{"formula": "Ru4Ir", "sg": "R-3m", "case": "(10-11) surface, 6.9 Å film", "xc": "LDA", "density of states within about 0.2 eV of the Fermi energy [states/eV per atom]": 1.327}
{"formula": "hexagonal RuCo3 (11-20) surface", "sg": "P-6m2, hexagonal", "case": "3.8 Å slab", "xc": "optPBE-vdW", "density of states within about 0.2 eV of the Fermi energy [states/eV per atom]": 1.300, "spin polarisation near the Fermi level [%]": -44.18, "maximum atom-resolved spin moment [μ_B]": 1.803}
{"formula": "tetragonal Au2PdSn (100) surface", "sg": "I-4m2, tetragonal", "case": "4.1 Å slab", "xc": "r2SCAN", "remark": "doubtful", "density of states within about 0.2 eV of the Fermi energy [states/eV per atom]": 0.339}
{"formula": "In2GaTe2Se", "sg": "Imm2", "case": "(100) surface, 8.4 Å film", "xc": "r2SCAN", "density of states within about 0.2 eV of the Fermi energy [states/eV per atom]": 0.402}